Computed values

MgO, Au_{Mg}, charge 0, spin 1/2, about D4h symmetry, nucleus: Mg with 6 O at 2.09 to 2.12 Å, 2.99 Å from the atom with the most spin, mean of 4 alike | r²SCAN on HSE06 geometries (remark: the isotropic part lacks core polarization) | ²⁵Mg isotropic hyperfine coupling constant: 0.80 MHz | ²⁵Mg axial hyperfine parameter b (A∥ = a + 2b): -0.10 MHz